[DFT (PBEsol)] orthorhombic TaPt6Pb (Cmmm, no. 65), Cmmm ordering: atomic volume = 16 Å³ per atom
[DFT (PBEsol)] rhombohedral Pb3Cd2S3Te2 (R3m, no. 160), uniaxial strain ∥ [1-100]: +3%: atomic volume = 26 Å³ per atom